Computed values

* AgMg2Nb2O8 (P-1): r2SCAN field gradient Vzz (Ag) -11.8 ×10²¹ V/m², field gradient's asymmetry (Ag) 0.14
* LaY3Pt2 (Pmc21): r2SCAN mean Bader basin volume (La) 25.1 Å³, mean Bader basin volume (Y) 17.8 Å³, mean Bader basin volume (Pt) 39.0 Å³
* Au2Ga4Mg3 (C2/m): r2SCAN elastic constant (C11) 78.9 GPa, elastic constant (C12) 68.7 GPa, elastic constant (C13) 65.6 GPa, elastic constant (C22) 130 GPa, elastic constant (C23) 64.3 GPa, elastic constant (C33) 85.7 GPa
* C3Sc6Se2 (C2/m): r2SCAN net moment 0.09 μB/atom